Calculated properties

vdW-DF2 gives orthorhombic Co$_{4}$Pd [Immm, No. 71] a density of states within about 0.2 eV of the Fermi energy of 1.099 states/eV per atom, a spin polarization P close to the Fermi level of -75.12 % and a maximum local spin moment of 1.744 μ_B.